DFT results

At the HSE06 hybrid DFT level, rhombohedral Na5ICl4 in R-3m, no. 166 shows a calculated band gap of 3.90 eV.

At the HSE06 hybrid DFT level, tetragonal Ag2GaAlS4 (silver gallium aluminum sulfide) in I-4, no. 82 shows a calculated band gap of 2.74 eV.

At the HSE06 hybrid DFT level, orthorhombic Cu2GeSe2S in Imm2, no. 44 shows a calculated band gap of 0.00 eV.

According to HSE06 hybrid DFT, tetragonal CuIn3P2S2 in P-4m2, no. 115 has a calculated band gap of 1.03 eV.

According to HSEsol, Cd16Zn16Se31S in Imm2 has a calculated band gap of 1.77 eV.

According to DD-r2SCANH with spin-orbit coupling, orthorhombic Ca2ZrO4 (calcium zirconium oxide) in Pbca, no. 61 has a calculated band gap of 6.80 eV.

At the G0W0 with spin-orbit coupling level, Hg2Nb2O7 in Fd-3m shows a calculated band gap of 1.78 eV. Experiment gives it a band gap of 1.8 eV (n-type electrode).

According to HSE06 hybrid DFT, 2H-SnS2 in P-3m1, no. 164 has a calculated band gap of 2.32 eV. When it is measured, the band gap is 2.1 eV (berndtite).